First-principles data

| compound | space group | theory | result |
|---|---|---|---|
| BaAuGe | P63/mmc | PBE | density 7.83 g/cm³; energy above competing phases -5 meV/atom; cohesive energy 3.55 eV/atom; states at Fermi level 0.98 per eV per atom |
| delafossite RhAgO2 | - | r2SCAN | density 7.91 g/cm³; energy above competing phases -1 meV/atom; cohesive energy 4.22 eV/atom |
| NaC3 | P63/mmc, hexagonal | r2SCAN+rVV10 | density 1.60 g/cm³; energy above competing phases 16 meV/atom; cohesive energy 6.05 eV/atom; states at Fermi level 0.28 per eV per atom |
| Rh3Te8 | R-3, rhombohedral | r2SCAN+rVV10 | density 8.19 g/cm³; energy above competing phases -19 meV/atom; cohesive energy 3.82 eV/atom; states at Fermi level 0.30 per eV per atom |
| Zr2Nb3Si3 | P63/mcm | r2SCAN | density 6.51 g/cm³; energy above competing phases 273 meV/atom; cohesive energy 6.15 eV/atom; states at Fermi level 0.85 per eV per atom |
| sodium hexafluoroplumbate (Na2PbF6) | Immm, orthorhombic | r2SCAN+rVV10 | density 5.37 g/cm³; cohesive energy 3.78 eV/atom |
| As3O4I | P2/c, monoclinic | r2SCAN | density 4.98 g/cm³; cohesive energy 3.63 eV/atom |
| lithium magnesium germanate (Li2MgGeO4) | Pmn21, orthorhombic | r2SCAN | density 3.38 g/cm³; energy above competing phases -14 meV/atom; cohesive energy 4.87 eV/atom |
| RhSbP | P21/c, monoclinic | r2SCAN | density 7.65 g/cm³; energy above competing phases -3 meV/atom; cohesive energy 4.40 eV/atom |
| Ru2KAs2 | I4/mmm, tetragonal | r2SCAN+rVV10 | density 6.18 g/cm³; energy above competing phases -56 meV/atom; cohesive energy 4.55 eV/atom; states at Fermi level 0.48 per eV per atom |
| Rh4As3Te2 | R3m, rhombohedral | r2SCAN | density 8.35 g/cm³; energy above competing phases 123 meV/atom; cohesive energy 4.31 eV/atom; states at Fermi level 0.47 per eV per atom |
| ThLaN2 | Pmmn, orthorhombic | r2SCAN | density 9.26 g/cm³; energy above competing phases 12 meV/atom; cohesive energy 6.55 eV/atom; states at Fermi level 0.29 per eV per atom |